First-principles data

PBEsol on HSE06 geometries predicts that Hᵢ in baddeleyite (ZrO₂) (charge 0, spin 1/2, about C1 symmetry, nucleus: O with 4 Zr at 2.15 to 2.24 Å, 2.2 Å from the atom with the most spin) (remark: this charge is never the stable one) has a ¹⁷O Fermi contact term of 0.60 MHz, an axial component of the ¹⁷O hyperfine tensor, (A∥ − A_iso)/2 of -2.40 MHz, a CQ(¹⁷O) of -0.66 MHz and a spin-up minus spin-down electron count in the atom's Voronoi cell of 0.031 electrons.
r2SCAN on HSE06 geometries gives the P_Si–N_O center in α-quartz SiO₂ (No. 154) (charge +1, spin 1/2, about C1 symmetry, nucleus: O with 1 P at 1.53 Å and 1 Si at 1.67 Å, 2.52 Å from the atom with the most spin) (remark: in a test radical the isotropic part was over 25% off the all-electron value) a ¹⁷O Fermi contact term of -18.1 MHz and an axial component of the ¹⁷O hyperfine tensor, (A∥ − A_iso)/2 of -8.81 MHz.
PBEsol on HSE06 geometries gives a vacancy of Ge next to a vacancy of O in rutile GeO2 (P42/mnm) (charge -1, spin 1/2, about Cs symmetry, nucleus: O with 2 Ge at 1.90 to 1.91 Å, with the most spin) a ¹⁷O Fermi contact term of -18.9 MHz, an axial component of the ¹⁷O hyperfine tensor, (A∥ − A_iso)/2 of -83.8 MHz, a CQ(¹⁷O) of -5.91 MHz and a spin-up minus spin-down electron count in the atom's Voronoi cell of 0.568 electrons.
r2SCAN on HSE06 geometries predicts that Ruᵢ in m-HfO₂ (charge -1, spin 1/2, about C1 symmetry, nucleus: O with 1 Ru at 2.11 Å and 4 Hf at 2.13 to 2.35 Å, 2.11 Å from the atom with the most spin) (remark: this charge is never the stable one; in a test radical the isotropic part was over 25% off the all-electron value) has a ¹⁷O Fermi contact term of -9.93 MHz and an axial component of the ¹⁷O hyperfine tensor, (A∥ − A_iso)/2 of -0.94 MHz.
HSE06 gives the V_O–Mg_In center in c-In₂O₃ (charge +2, spin 1/2, on the In site with 6 O at a mean 2.19 Å, about C1 symmetry, nucleus: O with 1 Mg at 2.03 Å and 2 In at 2.26 to 2.27 Å, with the most spin) a ¹⁷O Fermi contact term of -53.5 MHz, an axial component of the ¹⁷O hyperfine tensor, (A∥ − A_iso)/2 of -96.6 MHz, a CQ(¹⁷O) of -10.4 MHz, an EFG asymmetry parameter η of 0.19, a spin-up minus spin-down electron count in the atom's Voronoi cell of 0.632 electrons and a s-orbital spin population in the atom's PAW sphere of 0.011 electrons.
HSE06 predicts that Au_Zn in ZnO (charge +2, spin 1/2, about Cs symmetry, nucleus: O with 3 Zn at 1.95 to 2.06 Å and 1 Au at 2.01 Å, 3.48 Å from the atom with the most spin, mean of 2 alike) has a ¹⁷O Fermi contact term of -4.02 MHz, an axial component of the ¹⁷O hyperfine tensor, (A∥ − A_iso)/2 of -9.37 MHz, a CQ(¹⁷O) of -6.51 MHz, an EFG asymmetry parameter η of 0.33, a spin-up minus spin-down electron count in the atom's Voronoi cell of 0.047 electrons and a s-orbital spin population in the atom's PAW sphere of 0.001 electrons.
PBEsol on HSE06 geometries gives Nᵢ in monoclinic ordered Hf₀.₅Zr₀.₅O₂ (No. 7) (polar orthorhombic phase, Hf and Zr in alternate (001) planes, charge +2, spin 1/2, about C1 symmetry, nucleus: O with 2 Zr at 2.06 to 2.18 Å and 1 Hf at 2.09 Å, 2.49 Å from the atom with the most spin) a ¹⁷O Fermi contact term of -5.64 MHz, an axial component of the ¹⁷O hyperfine tensor, (A∥ − A_iso)/2 of -4.03 MHz, a CQ(¹⁷O) of 1.62 MHz and a spin-up minus spin-down electron count in the atom's Voronoi cell of 0.024 electrons.
PBEsol on HSE06 geometries predicts that Oᵢ in MgO (charge +1, spin 1/2, about C2h symmetry, nucleus: O with 1 O at 1.32 Å and 3 Mg at 1.95 to 2.12 Å, part of the defect and with the most spin, mean of 2 alike) has a ¹⁷O Fermi contact term of -11.3 MHz, an axial component of the ¹⁷O hyperfine tensor, (A∥ − A_iso)/2 of -53.4 MHz and a spin-up minus spin-down electron count in the atom's Voronoi cell of 0.294 electrons.